Simulation summary

1. RhScZnO4 (Imma, orthorhombic), valence-band holes: r2SCAN with spin–orbit coupling (remark: The undoped crystal's own electrons and holes change the coefficient by 10 μV/K or more up to 10¹⁸ per cm³ at 900 K, and the second set's often at heavier doping and lower temperature too. Those values hang on the gap, and on giving electrons and holes the same relaxation time. r2SCAN usually makes a gap too narrow. HSE06 gives these bands a gap of 2.66 eV) max. power factor/τ (Seebeck magnitude ≥ 100 μV/K, T = 300 K) 8.4 ×10¹⁰ W/(m K² s)
2. In2MoSbO8 (Cmmm): r2SCAN+U In rms displacement from equilibrium along a, ⟨u_a²⟩^(1/2), at 298 K 0.066 Å, rms vibrational amplitude of In in the b direction at 298 K 0.065 Å, root-mean-square displacement of indium along the c axis at 298 K 0.053 Å, Mo rms displacement from equilibrium along a, ⟨u_a²⟩^(1/2), at 298 K 0.053 Å, rms vibrational amplitude of Mo in the b direction at 298 K 0.063 Å, root-mean-square displacement of molybdenum along the c axis at 298 K 0.054 Å
3. VP2O7 (P21, monoclinic), at 300 K: r2SCAN+U 50% thermal conductivity accumulation frequency 79 cm^-1, 90% thermal conductivity accumulation frequency 273 cm^-1
4. clinopyroxene zinc metasilicate (C2/c, monoclinic), at 600 K: r2SCAN lattice contribution to the thermal conductivity along a within one grain of size 100 nm 1.4 W/(m K), b-axis κph within one 100 nm crystallite 1.2 W/(m K), intragranular κ_lat along the c axis (grain size 100 nm) 3.2 W/(m K)